At the HISS + transition-state theory with a kT/h prefactor level, a regular Si-O bond near the interface of HfO2/SiO2 on Si(001) (1.7 Å into the amorphous SiO2 from interface 1, the upper (001) face of Si against SiO2, total charge 0, reaction: among the atoms of Si-O + H2, a step that breaks Hf-H and H-H and forms O-H and Si-H) (remark: one path at one site in one model; a more direct path may be much lower; not checked against measurements) shows a lg(k_f/s⁻¹), ZPE-corrected, at 125 °C of -26.6, a lg(k_f/s⁻¹), ZPE-corrected, at 400 °C of -10.3, a zero-point-corrected log10 of the reverse reaction rate in s⁻¹ at 125 °C of 0.9 and a zero-point-corrected log10 of the reverse reaction rate in s⁻¹ at 400 °C of 6.0.
According to HISS + transition-state theory with a kT/h prefactor, a Si dangling bond back-bonded to three Si atoms near the SiO₂/Si(001) interface (0.7 Å into the Si from interface 2, total charge +1, reaction: Si-H + H on an anion → bare Si + H2) (remark: one path at one site in one model; an end point may not be fully relaxed; the reactants have a lower arrangement; the same calculation in HSE06 missed its lab check) has a lg(k_f/s⁻¹), ZPE-corrected, at 125 °C of 8.3 and a lg(k_f/s⁻¹), ZPE-corrected, at 400 °C of 10.4.
According to HSE06 + transition-state theory with a kT/h prefactor, a Ge dangling bond back-bonded to three Ge atoms near the HfO₂/Ge(001) interface (0.7 Å into the Ge from interface 2, the lower (001) face of Ge against HfO2, total charge +1, reaction: Ge-H + H in a bond of the channel → bare Ge + H2) (remark: one path at one site in one model; an end point may not be fully relaxed; may include a change elsewhere in the stack; more than one step, with one saddle converged; the reactants have a lower arrangement; not checked against measurements) has a lg(k_f/s⁻¹), ZPE-corrected, at 125 °C of 3.7 and a lg(k_f/s⁻¹), ZPE-corrected, at 400 °C of 7.7.
According to r2SCAN + transition-state theory with a kT/h prefactor, a Ga dangling bond with two As and one O back-bond near the Al₂O₃/Ga-terminated GaAs(001) interface (0.5 Å into the GaAs from interface 2, the lower cation-terminated (001) face of GaAs against Al2O3, total charge 0, reaction: Ga• + H2 → Ga-H + H) (remark: one path at one site in one model; the released atom ends up bonded, not free; not checked against measurements) has a lg(k_f/s⁻¹), ZPE-corrected, at 125 °C of 7.0, a lg(k_f/s⁻¹), ZPE-corrected, at 400 °C of 9.7, a zero-point-corrected log10 of the reverse reaction rate in s⁻¹ at 125 °C of 7.8 and a zero-point-corrected log10 of the reverse reaction rate in s⁻¹ at 400 °C of 10.1.
According to HISS + transition-state theory with a kT/h prefactor, a vacant O site near the boundary between HfO₂/SiO₂ and a Si₀.₇₅Ge₀.₂₅(001) layer constrained to the in-plane Si lattice constant (0.3 Å into the Si0.75Ge0.25 from interface 1, the upper (001) face of Si0.75Ge0.25 against SiO2, total charge +1, reaction: Si-H-Si → Si-Si + H on a nearby anion) (remark: one path at one site in one model; not checked against measurements) has a lg(k_f/s⁻¹), ZPE-corrected, at 125 °C of -17.2 and a lg(k_f/s⁻¹), ZPE-corrected, at 400 °C of -4.7.
According to r2SCAN+rVV10 + transition-state theory with a kT/h prefactor, the •Si≡N3 defect near the interface of Si₃N₄ on polar-face Al₀.₂₅Ga₀.₇₅N (1.0 Å into the amorphous Si3N4 from interface 2, the N face, (000-1), of Al0.25Ga0.75N against Si3N4, total charge 0, reaction: Si• + H2O → Si-OH + H) (remark: one path at one site in one model; the released atom ends up bonded, not free; not checked against measurements) has a lg(k_f/s⁻¹), ZPE-corrected, at 125 °C of 1.0, a lg(k_f/s⁻¹), ZPE-corrected, at 400 °C of 6.1, a zero-point-corrected log10 of the reverse reaction rate in s⁻¹ at 125 °C of 4.1 and a zero-point-corrected log10 of the reverse reaction rate in s⁻¹ at 400 °C of 7.9.
At the RPBE + transition-state theory with a kT/h prefactor level, Si dangling bond with two Si and one O back bonds near the Si(001)/Al₂O₃ interface (0.6 Å into the Si from interface 1, the upper (001) face of Si against Al2O3, total charge 0, reaction: Si• + H2 → Si-H + H) (remark: one path at one site in one model; the released atom ends up bonded, not free; may include a change elsewhere in the stack; the same calculation in HSE06 missed its lab check) shows a lg(k_f/s⁻¹), ZPE-corrected, at 125 °C of 5.0 and a lg(k_f/s⁻¹), ZPE-corrected, at 400 °C of 8.4.
At the HSE06 + transition-state theory with a kT/h prefactor level, defect-free O site near the all-amorphous interface of Al₂O₃ on InGaZnO₄ (1.5 Å into the amorphous InGaZnO4 from interface 1, total charge +1, reaction: O-H → H on another O, sought towards the channel's middle) (remark: one path at one site in one model; not checked against measurements) shows a lg(k_f/s⁻¹), ZPE-corrected, at 125 °C of 6.6 and a lg(k_f/s⁻¹), ZPE-corrected, at 400 °C of 9.4.
According to HISS + transition-state theory with a kT/h prefactor, an O vacancy near the interface of orthorhombic Hf₀.₅Zr₀.₅O₂(100) on amorphous SiO₂ (1.8 Å into the amorphous SiO2 from interface 1, total charge +1, reaction: Si-H-Si → Si-Si + H on a nearby anion) (remark: one path at one site in one model; not checked against measurements) has a lg(k_f/s⁻¹), ZPE-corrected, at 125 °C of -10.5, a lg(k_f/s⁻¹), ZPE-corrected, at 400 °C of -0.7, a zero-point-corrected log10 of the reverse reaction rate in s⁻¹ at 125 °C of -33.6 and a zero-point-corrected log10 of the reverse reaction rate in s⁻¹ at 400 °C of -14.4.
At the HISS + transition-state theory with a kT/h prefactor level, a Si dangling bond (backed by three O) near the interface of SiO2 on Si0.75Ge0.25(110) strained to Si (4.3 Å into the amorphous SiO2 from interface 2, total charge 0, reaction: Si• + H2O → Si-OH + H) (remark: one path at one site in one model; an end point may not be fully relaxed; not checked against measurements) shows a lg(k_f/s⁻¹), ZPE-corrected, at 125 °C of 8.8, a lg(k_f/s⁻¹), ZPE-corrected, at 400 °C of 10.7, a zero-point-corrected log10 of the reverse reaction rate in s⁻¹ at 125 °C of -3.5 and a zero-point-corrected log10 of the reverse reaction rate in s⁻¹ at 400 °C of 3.4.
According to HISS + transition-state theory with a kT/h prefactor, defect-free O site near the all-amorphous interface of SiO₂ on InGaZnO₄ (5.6 Å into the amorphous SiO2 from interface 2, total charge +1, reaction: among the atoms of O-H, a step that breaks O-H and forms O-H) (remark: one path at one site in one model; a more direct path may be much lower; not checked against measurements) has a lg(k_f/s⁻¹), ZPE-corrected, at 125 °C of 7.8 and a lg(k_f/s⁻¹), ZPE-corrected, at 400 °C of 10.1.
At the r2SCAN+rVV10 + transition-state theory with a kT/h prefactor level, a near-interfacial dangling bond on a C atom that replaces a top-layer Si and bonds to three other C atoms in SiO₂-covered polar-face 4H-SiC (model 4) (0.9 Å into the 4H-SiC from interface 1, the Si face, (0001), of 4H-SiC against SiO2, total charge 0, reaction: C• + H2 → C-H + H) (remark: one path at one site in one model; the same calculation in HSE06 missed its lab check) shows a lg(k_f/s⁻¹), ZPE-corrected, at 125 °C of 7.2 and a lg(k_f/s⁻¹), ZPE-corrected, at 400 °C of 9.8.
According to HSE06 + transition-state theory with a kT/h prefactor, vacant O site near the boundary between non-crystalline HfO₂ and non-crystalline InGaZn₄O₇ (2.0 Å into the amorphous InGaZn4O7 from interface 2, total charge +1, reaction: H in the O vacancy → the vacancy + H on a nearby anion) (remark: one path at one site in one model; may include a change elsewhere in the stack; not checked against measurements) has a lg(k_f/s⁻¹), ZPE-corrected, at 125 °C of -10.6, a lg(k_f/s⁻¹), ZPE-corrected, at 400 °C of -0.8, a zero-point-corrected log10 of the reverse reaction rate in s⁻¹ at 125 °C of -5.6 and a zero-point-corrected log10 of the reverse reaction rate in s⁻¹ at 400 °C of 2.2.
At the HISS + transition-state theory with a kT/h prefactor level, defect-free O site near the all-amorphous interface of HfO₂ on InGaZnO₄ (0.1 Å into the amorphous InGaZnO4 from interface 2, total charge +1, reaction: O-H → H on another O, sought towards the channel's middle) (remark: one path at one site in one model; not checked against measurements) shows a lg(k_f/s⁻¹), ZPE-corrected, at 125 °C of 1.9, a lg(k_f/s⁻¹), ZPE-corrected, at 400 °C of 6.6, a zero-point-corrected log10 of the reverse reaction rate in s⁻¹ at 125 °C of 0.4 and a zero-point-corrected log10 of the reverse reaction rate in s⁻¹ at 400 °C of 5.7.
At the HISS + transition-state theory with a kT/h prefactor level, an O vacancy near the interface of amorphous Al2O3 on ZnO(11-20) (5.5 Å into the ZnO from interface 1, total charge +1, reaction: H in the O vacancy → the vacancy + H on a nearby anion) (remark: one path at one site in one model; not checked against measurements) shows a lg(k_f/s⁻¹), ZPE-corrected, at 125 °C of -15.7 and a lg(k_f/s⁻¹), ZPE-corrected, at 400 °C of -3.8.
According to HSE06 + transition-state theory with a kT/h prefactor, Ge dangling bond with two Ge and one O back bonds near the Ge(001)/GeO₂ interface (0.9 Å into the Ge from interface 1, total charge 0, reaction: Ge-H → H in one of that atom's back bonds) (remark: one path at one site in one model; the bonds that change differ from those named; not checked against measurements) has a lg(k_f/s⁻¹), ZPE-corrected, at 125 °C of -4.1, a lg(k_f/s⁻¹), ZPE-corrected, at 400 °C of 3.1, a zero-point-corrected log10 of the reverse reaction rate in s⁻¹ at 125 °C of 5.5 and a zero-point-corrected log10 of the reverse reaction rate in s⁻¹ at 400 °C of 8.7.